Calculated properties

With ωB97X-D3(BJ), we obtain for the gas-phase abstraction Ir(EtCp)(CO)2 + O → Ir(cyclo[C(CH2CH2)CHCHCHCH])(CO)2 + OH a Hirshfeld atomic charge of iridium in product 1 of 0.04 e, a length of the newly formed O–H bond in the second product of 0.98 Å, a BO_Mayer(O–H) of the new bond in product 2 of 0.99 and a Hirshfeld partial charge q(O) in the second product of -0.17 e.